Simulation summary

- W/o-Hf0.5Zr0.5O2/W stack in short circuit ((001)-oriented Pca2_1 film, (110)-oriented metal), 8 cation planes thick, ordered alloy, bcc W strained to fit the film, abrupt single-domain model, polarization counted from cubic fluorite, with Ti in place of the metal of the electrode's first plane at its top interface, polarized toward the top interface, planes counted from the interface that the polarization points away from: r2SCAN+rVV10 (remark: not checked against measurements) local density of states at the Fermi energy in cation plane 7 0.11 per eV per cation, local density of states at the Fermi energy in cation plane 8 0.45 per eV per cation